DFT results

Crystal, Symmetry, Case, Method, Result
rubidium trisulfide, "Cmc2_1, #36", 300 K, r2SCAN+rVV10, lattice thermal conductivity 0.88 W/(m K); isotopically pure lattice thermal conductivity 0.88 W/(m K); lattice thermal conductivity in 100 nm grains 0.72 W/(m K); lattice thermal diffusivity 0.67 mm²/s; isochoric heat capacity 1.31 MJ/(m³ K); heat capacity weighted anharmonic linewidth percent of frequency 5.1
LaCrSe3, "Pnma, #62", 300 K, r2SCAN meta-GGA, lattice thermal conductivity 3.1 W/(m K); isotopically pure lattice thermal conductivity 3.2 W/(m K); lattice thermal conductivity in 100 nm grains 2.4 W/(m K); lattice thermal diffusivity 1.8 mm²/s; isochoric heat capacity 1.73 MJ/(m³ K); heat capacity weighted anharmonic linewidth percent of frequency 0.97
LiBaBO3, "P2_1/c, #14", -, r2SCAN meta-GGA, highest phonon frequency 1355 cm-1; highest longitudinal phonon frequency at gamma 1355 cm-1; mean phonon frequency 456 cm-1; Debye temperature of the mean phonon frequency 874 K; widest phonon gap 285 cm-1; zero point energy 84.7 meV/atom
ScTaNbO6, P42nm, -, r2SCAN and HSE06, largest shear thickness coupling k2 0.1 %; largest clamped film e31f 0.36 C/m²; largest harvesting figure 0.31 GPa
PbReO4Cl, Pmn21, electrons, r2SCAN + SOC, highest power factor over relaxation time (300 K) 12 ×10¹⁰ W/(m K² s); highest power factor over relaxation time (600 K) 16 ×10¹⁰ W/(m K² s); highest power factor over relaxation time (900 K) 16 ×10¹⁰ W/(m K² s)
stannite copper zinc germanium sulfide, -, -, r2SCAN meta-GGA, Frohlich binding (hole) 17 meV; Frohlich binding (electron) 8 meV
strontium metasilicate, "Pm-3m, #221", 600 K, r2SCAN meta-GGA, median free path (heat carriers) 10 nm; median speed (heat carriers) 4.6 km/s; median lifetime (heat carriers) 2.6 ps
tantalum(V) nitride, "Cmcm, #63", p-type carriers, r2SCAN + SOC, Seebeck coefficient at 600 K (doping 1e+18 per cm³) 623 μV/K; Seebeck coefficient at 600 K (doping 1e+19 per cm³) 426 μV/K; Seebeck coefficient at 600 K (doping 1e+20 per cm³) 236 μV/K; Seebeck coefficient at 600 K (doping 1e+21 per cm³) 81 μV/K